Simulation summary

Task: estimate the RPBE result for Zr4CN3 (space group Cmmm) (+1.5% biaxial strain in the (001) plane).
Answer: mean density of states in a window of roughly ±0.2 eV centred on EF 0.289 states/eV per atom

Task: estimate the r2SCAN meta-GGA result for rhombohedral Zr₂Rh₄AlPb (space group R-3m).
Answer: cell volume per atom 16.8 Å^3/atom

Task: estimate the SevenNet-0 (machine-learned potential) result for CdZnSSe (space group P3m1) (+2.4% biaxial strain in the (0001) plane).
Answer: cell volume per atom 25.6 Å^3/atom

Task: estimate the rigid-ion Morse (force field) result for Mg3Al2O6 (space group R3m).
Answer: cell volume per atom 10.5 Å^3/atom

Q: What does PET-OMat-S+D3(BJ) (machine-learned potential) give for monoclinic Bi₃Sb₃Se₄Te₅ (space group Cm)?
A: The wavenumber of the lowest-lying optical phonon at the Brillouin zone centre (negative if imaginary) is 40.55 cm⁻¹.

Q: What does DFT (PBE) give for CrTiNbN3 (space group P3m1) (remark: doubtful)?
A: The lattice constant a is 3.001 Å, the lattice constant c is 14.72 Å, the ρ is 6.793 g/cm³ and the avg. NN distance rNN is 2.102 Å.

Task: estimate the DFT (PBEsol) result for monoclinic Be₂MgZn₂O₅ (space group Cm) (+3% equibiaxial strain in (001), other strain components zero) (remark: doubtful).
Answer: hole effective mass (harmonic mean over directions) 1.757 m0

Q: What does HSE06@PBE give for monoclinic hafnium silicate (HfSiO₄) (space group C2/c)?
A: The computed band gap Eg is 6.07 eV.
In experiments on HfSiO4 (amorphous), the band gap is 6.0 eV.